First-principles data

PBEsol gives ordered Hf0.25Zr0.75O2 (space group I-42m) (remark: doubtful: it includes the strain energy of another functional's geometry) an energy of mixing from ZrO2 and HfO2 in the P42/nmc structure of 0.184 meV/atom.